First-principles data

compound; system; theory; remark; bond dissociation energy at 0 K [eV]
gas-phase dissociation Al(C5Me5)Me2 → Al(C5Me5)Me + CH3; -; r²SCAN-D4//ωB97X-D3(BJ); not checked against measurements; 3.00
the gas-phase dissociation SiMe3(Me-amd) → SiMe3 + Me-amd; Me-amd: N,N'-dimethylacetamidinato; B2GP-PLYP-D3(BJ)//ωB97X-D3(BJ); not checked against measurements; 4.19
the gas-phase dissociation ZrCp(NMe2) → ZrCp + NMe2; -; PBE0-D3(BJ)//ωB97X-D3(BJ); "not checked against measurements; a ground state's spin is unsure"; 3.64
reaction LaCl3(g) → LaCl2(g) + Cl(g); -; ωB97M-V//ωB97X-D3(BJ); not checked against measurements; 5.39
the gas-phase dissociation CHBrI → CHBr + I; -; CCSD(T)//ωB97X-D3(BJ); "not checked against measurements; a ground state's spin is unsure; spin-contaminated"; 2.36
gas-phase dissociation ZnCl(dmp) → Zn(dmp) + Cl; dmp: 3-dimethylaminopropyl; PBE0-D3(BJ)//ωB97X-D3(BJ); not checked against measurements; 4.85
gas-phase dissociation C2H3F → CHF=CH + H; parent molecule: fluoroethylene; r²SCAN-D4//ωB97X-D3(BJ); not checked against measurements; 4.69
gas-phase dissociation GaMe(nBu) → Ga(nBu) + CH3; -; r²SCAN-D4//ωB97X-D3(BJ); not checked against measurements; 1.50